Calculated properties

- Al3Ni2 (P-3m1), Bi diffusing by the vacancy mechanism, starting from Bi on Ni's site and a vacancy of Ni, whose lowest pair has Bi moved to Al's site: r²SCAN (remark: not checked against measurements; the host rearranges differently round the pair and the lone vacancy) solute-vacancy binding energy (positive if they attract) 2.08 eV
- Al2Au (Fm-3m), Mg diffusing by the vacancy mechanism, on Al's site, paired with a vacancy of Al: PBEsol on r²SCAN geometries (remark: the same calculation in r2SCAN missed its lab check) activation energy of diffusion at a fixed vacancy concentration 0.95 eV